Calculated properties

tetragonal ordered Al₀.₅In₀.₅P (P-4m2); GFN1-xTB (tight binding); ΔE_mix vs. F-43m AlP and F-43m InP -193.2 meV/atom